Calculated properties

[r2SCAN+rVV10] As2 Fe1 Nb6 (P-62m, #189), (10-10) surface plane, film thickness 6.1 Å: specific surface energy = 2.08 J/m2
[PET-OMAD-S (machine-learned potential)] As3 Sb5 Sc10 Se2 (Pm, #6): cell volume per atom = 22.1 Å³ per atom